interstitial C near the interface of nitrided SiO2 on the polar faces of 4H-SiC, 2.2 Å into the amorphous SiO2 from interface 2, the C face, (000-1), of 4H-SiC against nitrided SiO2, bonded to 1 O + 1 Si at charge +2, bonded to 1 O + 2 Si at charge -2 / TASK (remark: one site in one model; a metastable level in HSE06; includes a wider rearrangement of the stack; the same calculation in HSE06 missed its lab check) / transition level above valence band of 4H-SiC (+1/0): 0.27 eV